Simulation summary

Crystal	System	Theory	Remark	Vertical level above valence band of monolayer MoS2 (charge -2 to -3) [eV]	E(q = -3, geometry of q = -2) − E(q = -3, relaxed geometry) [eV]	Vertical level above valence band of monolayer MoS2 (charge -3 to -2) [eV]	E(q = -2, geometry of q = -3) − E(q = -2, relaxed geometry) [eV]	1D configuration coordinate offset ΔQ, charge states -2/-3 [amu^½ Å]
Mo vacancy near the interface of h-BN on monolayer MoS2	3.1 Å into monolayer MoS₂ from interface 2, site bonded to 6 S	HSE06+D3(BJ)	one site in one model; one charge is only metastable; the carrier is trapped on other atoms nearby; not converged with the cell's size; this method missed its lab check	2.62	0.10	2.47	0.05	2.4